When a Ga atom (with a share of the trapped electrons; neighbours O at 1.82, 1.91 and 1.92 Å; nearest metal Zn at 2.34 Å; 4.51 Å from the defect) at interstitial H (charge -1; as a hydroxyl; nearest metals Ga at 2.4 Å, Zn at 2.5 Å, Ga at 2.5 Å, Zn at 2.7 Å and Zn at 2.8 Å) in a-InGaZnO$_{4}$ obtained at a quenching rate of 3 K ps⁻¹ is calculated with DFT-r2SCAN (remark: such values missed their lab check; a learned potential made the glass; it may ionize in a larger cell; metals trap two of the electrons, and in HSE06 such forms are almost never as stable as charge +1; includes a lasting rearrangement of the glass), the ⁷¹Ga quadrupole coupling constant (C_Q) is -25.9 MHz and the quadrupolar asymmetry parameter η$_{Q}$ is 0.41.
We ran LAK on r2SCAN geometries on a Ga atom (bonded to 4 O; 3.80 Å from the defect) at an O vacancy holding two H (charge +2; as one H on metal and a hydroxyl; the missing O was bonded to 3 Ga; nearest metals Ga at 1.8 Å, Ga at 1.9 Å, Ga at 2.2 Å, Ga at 2.8 Å and Ga at 2.9 Å) in Ga$_{2}$O$_{3}$ (amorphous) (remark: such values missed their lab check; a learned potential made the glass) and found that its ⁷¹Ga quadrupole coupling constant (C_Q) is -16.5 MHz.
When a Ga atom (bonded to 4 O; 3.20 Å from the defect) at an O vacancy holding one H (charge +1; as H on metal; the missing O was bonded to 2 Ga and 1 Zn; nearest metals Ga at 2.0 Å, Ga at 2.0 Å, Zn at 2.9 Å, Ga at 3.2 Å and Ga at 3.3 Å) in amorphous In-Ga-Zn oxide (In:Ga:Zn = 1:3:2) is calculated with LAK on r2SCAN geometries (remark: such values missed their lab check; a learned potential made the glass), the ⁷¹Ga quadrupole coupling constant (C_Q) is 20.6 MHz.
We ran LAK on r2SCAN geometries on a Ga atom (bonded to 4 O; 3.44 Å from the defect) at interstitial H (charge -1; as H on metal; nearest metals Zn at 1.6 Å, Zn at 1.7 Å, Zn at 2.9 Å, Ga at 3.0 Å and Zn at 3.2 Å) in amorphous Ga-Zn-O with Ga:Zn = 1:2 (remark: such values missed their lab check; a learned potential made the glass; usually not the lowest form at this charge) and found that its ⁷¹Ga quadrupole coupling constant (C_Q) is 15.9 MHz.
When a Ga atom (bonded to 4 O; 3.45 Å from the defect) at interstitial H (charge -1; as H on metal; nearest metals Zn at 1.7 Å, In at 1.9 Å, Zn at 2.5 Å, Ga at 3.0 Å and In at 3.1 Å) in amorphous phase of In-Ga-Zn-O with 3:1:1 cation stoichiometry is calculated with LAK on r2SCAN geometries (remark: such values missed their lab check; a learned potential made the glass; usually not the lowest form at this charge), the ⁷¹Ga quadrupole coupling constant (C_Q) is 16.0 MHz.
We ran LAK on r2SCAN geometries on a Ga atom (bonded to 5 O at 1.85 to 2.05 Å) in amorphous Ga-Zn-O with Ga:Zn = 5:1 (quenched, defect-free, sample ID 1) (remark: such values missed their lab check; a learned potential made the glass) and found that its ⁷¹Ga quadrupole coupling constant (C_Q) is -9.9 MHz.
We ran DFT-r2SCAN on a Ga atom (bonded to 5 O at 1.85 to 2.07 Å) in amorphous phase of In-Ga-Zn-O with 3:2:1 cation stoichiometry (quenched, defect-free, sample ID 2) (remark: such values missed their lab check; a learned potential made the glass) and found that its ⁷¹Ga quadrupole coupling constant (C_Q) is 11.1 MHz and its quadrupolar asymmetry parameter η$_{Q}$ is 0.65.
We ran HSE06 on r2SCAN geometries on a Ga atom (bonded to 5 O; 3.05 Å from the defect) at interstitial H (charge +1; as a hydroxyl; nearest metals Ga at 2.4 Å, Ga at 2.7 Å, In at 2.7 Å, Zn at 2.8 Å and Ga at 2.9 Å) in amorphous In-Ga-Zn oxide (In:Ga:Zn = 2:3:1) (remark: such values missed their lab check; a learned potential made the glass) and found that its ⁷¹Ga quadrupole coupling constant (C_Q) is 20.0 MHz.
When a Ga atom (bonded to 4 O at 1.82 to 1.88 Å) in amorphous In-Ga-Zn oxide (In:Ga:Zn = 1:1:2) (defect-free, quenched sample 6) is calculated with DFT-r2SCAN (remark: such values missed their lab check; a learned potential made the glass), the ⁷¹Ga quadrupole coupling constant (C_Q) is -13.1 MHz and the quadrupolar asymmetry parameter η$_{Q}$ is 0.42.
We ran DFT-r2SCAN on a Ga atom (bonded to 4 O; to 5 O without the defect; 3.07 Å from the defect) at interstitial H (charge -1; as H on metal; nearest metals In at 1.7 Å, In at 2.1 Å, Zn at 2.9 Å, Ga at 3.0 Å and In at 3.1 Å) in amorphous In-Ga-Zn oxide (In:Ga:Zn = 4:2:3) (remark: such values missed their lab check; a learned potential made the glass; usually not the lowest form at this charge) and found that its ⁷¹Ga quadrupole coupling constant (C_Q) is -19.0 MHz and its quadrupolar asymmetry parameter η$_{Q}$ is 0.47.
When a Ga atom (bonded to 4 O; 2.91 Å from the defect) at interstitial H (charge +1; as a hydroxyl; nearest metals Ga at 2.4 Å, In at 2.7 Å, In at 2.8 Å, Ga at 2.9 Å and Zn at 3.0 Å) in amorphous phase of In-Ga-Zn-O with 2:1:1 cation stoichiometry is calculated with DFT-r2SCAN (remark: such values missed their lab check; a learned potential made the glass), the ⁷¹Ga quadrupole coupling constant (C_Q) is 14.2 MHz and the quadrupolar asymmetry parameter η$_{Q}$ is 0.72.
We ran LAK on r2SCAN geometries on a Ga atom (bonded to 4 O at 1.84 to 1.95 Å) in amorphous In-Ga oxide (In:Ga = 2:1) (defect-free, quenched sample 2) (remark: such values missed their lab check; a learned potential made the glass) and found that its ⁷¹Ga quadrupole coupling constant (C_Q) is 26.9 MHz.
We ran LAK on r2SCAN geometries on a Ga atom (bonded to 4 O; to 5 O without the defect; 2.23 Å from the defect) at an O vacancy (charge +2; the missing O was bonded to 3 Ga; nearest metals Ga at 2.0 Å, Ga at 2.2 Å, Ga at 2.4 Å, Zn at 3.1 Å and Ga at 3.1 Å) in amorphous Ga-Zn-O with Ga:Zn = 2:1 (remark: such values missed their lab check; a learned potential made the glass) and found that its ⁷¹Ga quadrupole coupling constant (C_Q) is -13.7 MHz.
When a Ga atom (bonded to 4 O; to 5 O without the defect; 2.29 Å from the defect) at an O vacancy (charge 0; the missing O was bonded to 2 In and 1 Ga; nearest metals In at 1.7 Å, In at 1.9 Å, Ga at 2.3 Å, In at 3.3 Å and In at 3.7 Å) in amorphous phase of In-Ga-Zn-O with 3:1:2 cation stoichiometry is calculated with DFT-r2SCAN (remark: such values missed their lab check; a learned potential made the glass; it may ionize in a larger cell; the sign means little, as η is near 1), the ⁷¹Ga quadrupole coupling constant (C_Q) is -21.9 MHz and the quadrupolar asymmetry parameter η$_{Q}$ is 0.93.
We ran DFT-r2SCAN on a Ga atom (bonded to 5 O at 1.85 to 2.03 Å) in amorphous In-Ga-O with In:Ga = 1:5 (quenched, defect-free, sample ID 1) (remark: such values missed their lab check; a learned potential made the glass) and found that its ⁷¹Ga quadrupole coupling constant (C_Q) is -17.8 MHz and its quadrupolar asymmetry parameter η$_{Q}$ is 0.79.
When a Ga atom (neighbours O at 1.83, 1.83 and 1.85 Å; H at 1.64 Å; nearest metal In at 3.09 Å; 1.64 Å from the defect) at an O vacancy holding one H (charge +1; as H on metal; the missing O was bonded to 1 In, 1 Ga and 1 Zn; nearest metals Ga at 1.7 Å, Zn at 1.9 Å, In at 2.9 Å, Zn at 3.5 Å and Ga at 3.5 Å) in amorphous In-Ga-Zn oxide (In:Ga:Zn = 1:2:1) is calculated with HSE06 on r2SCAN geometries (remark: such values missed their lab check; a learned potential made the glass; includes a lasting rearrangement of the glass), the ⁷¹Ga quadrupole coupling constant (C_Q) is 4.0 MHz and the quadrupolar asymmetry parameter η$_{Q}$ is 0.56.